DFT results

## tetragonal Cu$_{2}$MoS$_{4}$ (#111)
r2SCAN and r2SCAN+rVV10 results
remark: signs depend on the cell's orientation
Pockels tensor component r$_{41}$ (electronic part): -1.31 pm/V
Pockels tensor component r$_{63}$ (electronic part): -0.85 pm/V

## hexagonal CW, W(4f7/2) photoemission peak
HSE06 results
binding energy with respect to E$_{F}$: 31.32 eV